DFT results

Within TASK on r2SCAN geometries, substitutionally H-doped MgZnO2 (Pmc21), H_O on 1.56% of the O sites, 6.6×10²⁰ cm⁻³ (ordered alloy, periodic array of neutral dopants, site beside 2 Mg and 2 Zn, at the undoped r2SCAN lattice, site symmetry m, no spin-orbit coupling) (remark: not checked against measurements) is found to have a computed EC − EV of the undoped host of 3.782 eV.